First-principles data

We ran r²SCAN+rVV10 on a surface O atom (bonded to 2 Hf, and to Hf of the adsorbate; 0.1 Å above the adsorbate-free surface's top heavy atom) beside intact adsorbed HfCl4 on bare (001) surface of monoclinic HfO₂ (θ = 0.95 nm⁻²) (remark: the surface is metastable, as it has a lower form; partly dissociated, with a bond stretched by over 18%; a bond of the surface opens) and found that its O-Hf bond length (min) is 2.02 Å, its longest O–Hf bond length is 2.47 Å and its length of the O-Hf bond to the adsorbed species is 2.01 Å.